Calculated properties

* HfSiC2 (P3m1): DFT (PBEsol) (remark: without LO-TO splitting) highest phonon wavenumber at q = 0 (without LO–TO splitting) 782 cm^-1
* ordered Zr0.5Ti0.5Si (Pmn2_1, orthorhombic): PET-MAD-S 1.6 (machine-learned potential) (remark: without LO-TO splitting) highest phonon wavenumber at q = 0 (without LO–TO splitting) 419 cm^-1